First-principles data

Crystal	Space group	Functional	Lightness (L*)	CIELAB red-green coordinate a*	Color parameter b*	Metric chroma C*$_{ab}$
Nb5Si3	I4/mcm	r²SCAN	76	3	3	4
BiIn2MoO8	Cmmm	r²SCAN	50	1	-8	8
Ag2EuSrS2F2	P4mm	r²SCAN	49	-1	-2	3
Er$_4$PdGa$_{12}$	Im$\bar{3}$m	r²SCAN	83	1	-2	2
NbRhPtZn	I-4m2	r²SCAN	78	-1	-2	2
Y$_3$Ir$_2$Ge$_4$	C2/m	r²SCAN	73	0.00	1	1
ZnAl$_2$	Pnma	r²SCAN	94	-2	-2	3
Mg$_2$Rh$_{12}$P$_7$	P$\bar{6}$	r²SCAN	75	2	-3	3
CaMgTl2	Fm-3m	r²SCAN	93	-6	29	30
YScMg$_2$Au$_4$	R$\bar{3}$m	r²SCAN	77	9	7	12
Hf3CN2	P-3m1	r²SCAN	85	1	58	58
Hf4PtAg	P4/mmm	r²SCAN	79	-6	5	8
Ti3TcRh2	P4/mmm	r²SCAN	79	-1	0.00	1
Ti4Mo3Ni	Pmmm	r²SCAN	80	2	2	3
CaIn2	P63/mmc	r²SCAN	86	0.00	3	3
Ti3Au4Al	I4/mmm	r²SCAN	75	2	6	6
TiCu$_2$Al$_3$	Cmmm	r²SCAN	76	1	-2	2
Y$_5$ScIn$_6$	Immm	r²SCAN	82	0.00	-1	1
Ag$_6$Au	R$\bar{3}$m	r²SCAN	98	-5	11	12
BaP$_5$	P2$_1$/m	r2SCAN+rVV10	61	-2	-3	4
Mg3ZnGa3Ge2	P-62m	r²SCAN	84	2	-8	8
Hf$_2$Ru$_5$AlB$_2$	P4/mbm	r²SCAN	72	-1	-3	3
Au$_2$BiSb$_3$	R$\bar{3}$	r2SCAN+rVV10	84	1	0.00	1
CrB-type NbB	-	r²SCAN	77	2	8	8